DFT results

the reaction Ni(CO)₂(PF₃)(g) + e⁻ → Ni(CO)(PF₃)⁻(g) + CO⁺(g) + e⁻ was studied in PBE0-D3(BJ)//ωB97X-D3(BJ) (remark: not checked against measurements; the double hybrid and the other functionals disagree), where its thermodynamic energy threshold E_thr at 0 K equals 14.78 eV. the gas-phase dissociative electron attachment e⁻ + MeNHNH2 → NHMe⁻ + NH2 (parent molecule: methylhydrazine) was studied in B2GP-PLYP-D3(BJ)//ωB97X-D3(BJ) (remark: not checked against measurements), where its thermodynamic energy threshold E_thr at 0 K equals 2.22 eV. the gas-phase dissociative ionization e⁻ + LaCl3(OMe2) → LaCl3⁺ + Me2O + 2 e⁻ was studied in r2SCAN-D4//ωB97X-D3(BJ) (remark: not checked against measurements), where its thermodynamic energy threshold E_thr at 0 K equals 11.02 eV. Within B2GP-PLYP-D3(BJ)//ωB97X-D3(BJ), the gas-phase dissociative ionization e⁻ + CoCp(N2) → Co(N2) + Cp⁺ + 2 e⁻ (remark: not checked against measurements; a ground state's spin is unsure) is found to have a thermodynamic energy threshold E_thr at 0 K of 12.10 eV.